DFT results

reaction Ru(cymene)(chd)* → Ru(cymene)* + chd* on Ru(0001) precovered with 5.7 CO per nm², 1.59 nm² cell, chd: 1,3-cyclohexadiene, cymene: p-cymene; optB88-vdW//rev-vdW-DF2 (remark: the same calculation in rev-vdW-DF2 missed its lab check on clean surfaces' barriers; the barrier may be too high, as the path starts above the reactants' lowest state; the path may rise further; any barrier to entering the layer is left out; only an estimate, as no saddle converged); transition-state energy relative to the gas-phase reactant -0.39 eV